B2GP-PLYP-D3(BJ)//ωB97X-D3(BJ) predicts that the reaction SnH(g) → Sn(g) + H(g) (remark: not checked against measurements; an atom's spin-orbit lowering may be too small) has a BDE(0 K) of 2.45 eV.
r²SCAN+rVV10 gives the etch step (*Ge)2GeF2 + HF(g) + H2O(g) → (*Ge)GeF3 + *GeH + H2O(g) (HF breaking the Ge-Ge back bond, with H2O as the proton's relay; once the site has reacted with 1 HF) on Si0.5Ge0.5(100)-(2×1), with one H on each dimer atom (1.22 nm² cell) (remark: one random arrangement of the alloy) an interatomic Ge-F distance in the activated complex (bond made by the reaction) of 1.76 Å, an interatomic O-H distance in the activated complex (bond made by the reaction) of 0.97 Å, an interatomic Ge-H distance in the activated complex (bond made by the reaction) of 1.96 Å, a F-H separation at the saddle point (bond broken in the reaction) of 2.60 Å, an O-H separation at the saddle point (bond broken in the reaction) of 1.15 Å and a r‡(Ge-Ge), bond cleaved in the reaction of 3.25 Å.
rev-vdW-DF2 predicts that imidazole adsorbed on Ru(0001), with a quarter layer of O in hcp hollows (2×2) (coverage 0.99 per nm², intact) has a minimum N-Ru distance between adsorbate N and surface Ru of 2.17 Å.
PBE0-D3(BJ) gives the gas-phase reaction Ge(nacnac)2 → Ge(nacnac) + nacnac (nacnac: N,N'-dimethyl-2,4-pentanediiminato) (remark: a ground state's spin is unsure) a reactant Ge-N distance to the leaving group of 1.814 Å, a total bond order to the leaving ligand (Wiberg-Mayer analysis) of 1.63, a Bader charge of the leaving ligand in the reactant of -1.12 e and a ΔE_elec for dissociation into unrelaxed fragments of 274 kJ/mol.
rev-vdW-DF2 gives Mo–O bond cleavage in adsorbed MoO, leaving Mo* and O*, on Mo₅Si₃(110) with Si termination (remark: this method puts whole depositions too far uphill) a ΔEr (each adsorbed species calculated separately) of 0.20 eV.
harmonic transition-state theory on rev-vdW-DF2 gives the reaction Mo((CH3)3CN)2(N(CH3)2)* → Mo((CH3)3CN)2* + N(CH3)2* on Mo/N-terminated β-Mo2N(001) (remark: this method missed its lab check on barriers; the program warned about an electronic state) a log10 k_fwd (s⁻¹) at 200 °C of 6.7, a log10 k_fwd (s⁻¹) at 300 °C of 7.9, a log10 k_fwd (s⁻¹) at 400 °C of 8.8 and a log₁₀(k_−1/s⁻¹), reverse step, per site with θ = 1 for each reacting adsorbate, T = 300 °C of 5.8.
HSE06//r²SCAN+rVV10 gives the reaction HCl(g) → HCl(surface, split or whole) on surface formed by adsorbing HCl on bare rutile SnO₂(110) at an areal density of 7.0 nm⁻² (1.29 nm² cell) (remark: not checked against measurements; a rebuilt layer, which a real surface needn't reach; sensitive to the slab's thickness) a coverage-averaged reaction energy, 0 → this coverage of -1.30 eV and an incremental reaction energy, averaged from 4.7 per nm² up to this coverage of -0.29 eV.
LDA on r²SCAN+rVV10 geometries gives W_Hf at the 180° domain wall on (010) in polar orthorhombic Hf₀.₅Zr₀.₅O₂ (space group Pca2_1) (with the tetragonal pattern kept and the polar layers in register, cations ordered in planes that alternate along c, charge +2, defect at (0, 0, 0) of the non-polar parent's cell, one defect per 53 Å² of wall, wall moving with oxygen staying in its cation tetrahedron) (remark: not checked against measurements; the wall slides freely from some places; uncorrected for its images' field, which can attract the wall) a migration barrier for the domain-wall step through the defect, easier direction of 0.398 eV, an activation energy for the domain wall to step through the defect (harder direction) of 0.568 eV, an overall barrier to wall passage through the defect, lower-barrier direction of 0.615 eV and a largest overall uphill energy for the domain wall to get past the defect, harder of the two directions of 0.615 eV.
HSE06 on r²SCAN geometries predicts that an O atom (bonded to 2 In and 2 Zn; 2.95 Å from the defect) at an O vacancy holding one H (charge +1; as H on metal; the missing O was bonded to 3 In and 1 Zn; nearest metals Zn at 2.1 Å, In at 2.1 Å, In at 2.6 Å, In at 3.1 Å and In at 3.2 Å) in amorphous indium zinc oxide with an atomic In:Zn ratio of 1:2 (remark: such values missed their lab check; a learned potential made the glass) has a ¹⁷O quadrupolar coupling constant C_Q of 2.92 MHz.
harmonic transition-state theory on RPBE//rev-vdW-DF2 gives the reaction (Cp)* → cyclo[CCHCHCHCH]* + H* on Rh(111) precovered with 3.0 I per nm² (1.01 nm² cell) a log10 k_fwd (s⁻¹) at 200 °C of 0.9, a log10 k_fwd (s⁻¹) at 300 °C of 3.1, a log10 k_fwd (s⁻¹) at 400 °C of 4.6 and a log₁₀(k_−1/s⁻¹), reverse step, per site with θ = 1 for each reacting adsorbate, T = 300 °C of 8.7.
r²SCAN-D4/SMD//B3LYP-D4 gives Y-O bond breaking by H2O in the water-solvated YCl₂(H₂O)-OY(OH)₂(H₂O) cluster model of Y₂O₃ (3 further explicit waters, in pure water, hydrolysis) (remark: this method missed its lab check; the change with temperature is unreliable; the metal has fewer neighbors than in many solids, so may react far more easily than its film; the metal may hold too few waters; ωB97M-V's barriers on metals are below measured ones; forms with a further bridge, which can be much lower, were left out) a log10 of the per-bond transition state theory rate in s⁻¹ at 80 °C in pure H2O of 7.9 and a log10 of the per-bond transition state theory rate in s⁻¹ at 160 °C in pure H2O of 9.0.
DFT-r2SCAN gives Ge-doped GaN (P63mc, 6.25% of Ga sites substituted, 2.7×10²¹ cm⁻³) (periodic array of neutral dopants, at the undoped r2SCAN lattice, no spin-orbit coupling) (remark: not checked against measurements; the Fermi level is uncertain) an electron Fermi energy referenced to the conduction band edge of 1.873 eV.
r²SCAN with semicore states gives an O atom (bonded to 3 In at 2.15 to 2.21 Å) in amorphous indium gallium zinc oxide with an atomic ratio of In:Ga:Zn = 5:1:6 (defect-free, quenched sample 4) (remark: such values missed their lab check; a learned potential made the glass) a ¹⁷O quadrupolar coupling constant C_Q of 2.75 MHz.
B3LYP-D4/C-PCM predicts that the second activated complex formed as water breaks the Si–N bond of Si(NHSiH₃)₂F-NHSiH₃ (a cluster mimicking silicon nitride) with the help of H₃PO₄ in an aqueous medium (3 further explicit waters, etchant at 1 mol/L, associative path; at this point: 2 H transfers) has a Si–N_LG distance (LG: leaving group) of 1.728 Å and a modulus of the imaginary frequency ωi of 463 1/cm.
rev-vdW-DF2 gives Al(NMe2)3 adsorbed on bare NiAl(110) (coverage 1.08 per nm², intact) (remark: the same calculation in r2SCAN+rVV10 missed its lab check; counts from the monomer, though the vapour can be largely dimers) an electronic adsorption energy ΔE_ads, exothermic negative of -2.57 eV.
DD-RSH-CAM gives Fe_Ga in zinc-blende GaP (F4̄3m) a nearest-neighbor Fe-P distance (charge state 0) of 2.38 Å, a distance of the Fe atom from the lattice site, charge 0 of 0.04 Å, a nearest-neighbor Fe-P distance (charge state -1) of 2.38 Å and a distance of the Fe atom from the lattice site, charge -1 of 0.03 Å.